Computed values

Compound	Space group	Case	Method	Remark	Result
gaseous Ru(allyl)Cl(CO)2⁺	-	doublet, cation of: (allyl)dicarbonylchlororuthenium	ωB97X-D3(BJ)	-	smallest C-Ru-allyl angle 98 degrees; largest C-Ru-allyl angle 118 degrees; Cl-Ru-allyl angle 135 degrees
IGZO (InGaZnO₄)	P2/m, no. 10	Hg on the Ga site (HgGa), cation-ordered structure, total magnetic moment 1 μB for q = 0 and 0 μB for q = -1	HSE06	such barriers missed their lab check, and real ones can be far lower	classical electron capture barrier at charge 0 from the configuration coordinate diagram 0.28 eV; E_b (Marcus), electron capture, q = 0 0.32 eV; ΔE_b for h⁺ capture (Marcus), initial charge state -1 0.05 eV
bcc potassium	-	geometry optimized at the r²SCAN level	HSE06 + Boltzmann transport with a constant mean free path	the same calculation in r2SCAN missed its lab check	ordinary Hall coefficient R_0 in the weak-field limit at 295 K (negative for electron-like carriers) -4.78 ×10⁻¹⁰ m³/C
solution-phase reaction H₃PO₄ + Si(OH)₂(GeH₃)₂ → Si(OH)₂(GeH₃)(OP(O)(OH)₂) + GeH₄ (solvent: water)	-	1 mol dm⁻³ in pure water, undissociated forms, no explicit solvent	LC-ωPBE-D3(BJ)/SMD//B3LYP-D4	checked against only a few measurements	Δ_rG(25 °C) -100.4 kJ mol⁻¹
gaseous Sr(allyl)2⁺	-	doublet, cation of: bis(allyl)strontium	ωB97X-D3(BJ)	-	zero-point vibrational energy (ZPVE) 3.714 eV
individual Ag atom on the (110) surface of Ta	-	-	r²SCAN+rVV10	-	d(ad–Ta), shortest, most stable site 2.75 Å; height above the topmost atom of the clean surface at the most stable adsorption site 2.14 Å; atoms-in-molecules (AIM) charge at the lowest-energy site -0.42 e; adatom local spin magnetic moment, magnitude, by Hirshfeld analysis at the energetically most favorable site 0.00 μB
gaseous Ir(thd)(CO)2	-	name: dicarbonyl(2,2,6,6-tetramethyl-3,5-heptanedionato)iridium	ωB97M-V without VV10//ωB97X-D3(BJ)	-	dipole moment 4.16 D
the reaction NH2NH* → NH2N* + H* on Cu(111)	-	-	rev-vdW-DF2	this method missed its lab check	activation energy from the adsorbed reactant 1.49 eV
the reaction C2H6* → C2H5* + H* on Si-terminated C54-TiSi2(111)	-	-	optB88-vdW//rev-vdW-DF2	not checked against measurements	ΔE_rxn (species adsorbed separately) 0.18 eV
single layer of NbOI₂-type NbOCl₂	-	uniform polarization reversal at fixed lattice	r²SCAN+rVV10	not checked against measurements	switching barrier 20.62 meV per 8-atom cell
free-standing α-PbO₂-type (Pbcn) TiO₂(110) slab with 5 cation layers	-	indices based on a 4.5 × 5.5 × 4.9 Å unit cell, bare surfaces	PBEsol on r²SCAN+rVV10 geometries	not checked against measurements	surface formation energy (mean of both faces) 1.0 J m-2; absolute electrostatic potential energy difference between the vacuum regions on either side of the slab 0.02 eV
an O vacancy with added F near the interface of amorphous HfO2 on amorphous In3GaZn2O8	-	0.8 Å into the amorphous HfO2 from interface 1	HSE06	one site in one model; the defect moves or rebonds away from this site; a lower structure may be missing; not checked against measurements	DFT reaction energy of passivation against F₂ molecules, E_F at mid-gap in amorphous In₃GaZn₂O₈ (negative values exothermic) -2.60 eV; E_reaction (passivation by HF, −1/2 H₂) at E_F = E_midgap of a-In₃GaZn₂O₈, negative for exothermic 0.31 eV
beta-gallium oxide	-	defect pair of H at an interstitial site and an O interstitial (Hᵢ–Oᵢ), lowest-energy configuration for each charge state	HSE06	not checked against measurements	formation energy relative to the unstrained crystal at -1.5% hydrostatic volume strain, charge -1, Fermi energy at the valence band edge 276 meV; formation energy relative to the unstrained crystal at +1.5% hydrostatic volume strain, charge -1, Fermi energy at the valence band edge -267 meV; ΔE_form (-2% biaxial strain, (001) plane, q = -1, E_F at VBM) 571 meV; ΔE_form (+2% biaxial strain, (001) plane, q = -1, E_F at VBM) -630 meV; change in defect formation energy at -1% strain under uniaxial stress along [100], charge state -1, Fermi level at the VBM 70 meV; change in defect formation energy at +1% strain under uniaxial stress along [100], charge state -1, Fermi level at the VBM -65 meV
bare Ru(0001)	-	reaction RuCp2 → C10H9Ru* + H* (by C-H scission; RuCp2 = bis(cyclopentadienyl)ruthenium) at a full inhibitor layer of butanethiol (bound by BuSH → C4H9S* + ½ H2; 5.7 per nm²), 1.57 nm² cell, gas at 10 Pa	transition-state theory on optB88-vdW//r²SCAN+rVV10	not checked against measurements; from a constrained structure, not a true saddle; with estimated vibrations	log10 k_fwd (k_fwd in s⁻¹, adsorbed reactant) at 250 °C -48.4
α-quartz silica	P3₂21, no. 154	Se on the O site (SeO), charge -1, spin 1/2, about C1 symmetry, nucleus: O with 2 Si at 1.61 to 1.62 Å, 4.97 Å from the atom with the most spin	r²SCAN on HSE06 geometries	this charge is never the stable one	quadrupolar coupling constant χ of oxygen-17 -5.60 MHz; spin-up minus spin-down electron count in the atom's Voronoi cell 0.018 electrons
Ru 2-mer on monolayer hexagonal BN	-	lowest total energy among the structures sampled, no cluster-surface reaction	PBEsol	the same calculation in r2SCAN+rVV10 missed its lab check	−E_form per atom of the adsorbed cluster, relative to isolated adatoms (positive = stable) 1.23 eV; dissociation energy for loss of one atom as an isolated adatom 2.45 eV; formation energy per metal atom (reference: bulk metal) 4.92 eV; E_b = (E_slab + n E_atom − E_cluster/slab)/n 2.84 eV